Simulation summary

Formula, Space group, Method, Result
CsInPo2, I4/mcm, r2SCAN+rVV10, 6p orbital population per Po atom (occupied states) 4.5; occupied Po 6p band centre relative to the VBM -1.39 eV
Pd4GaSn, Pnma, r2SCAN, 5s orbital population per Sn atom (occupied states) 1.3; DOS-weighted average of E − EF over occupied Sn 5s states -8.01 eV; 5p orbital population per Sn atom (occupied states) 2.5; DOS-weighted average of E − EF over occupied Sn 5p states -3.74 eV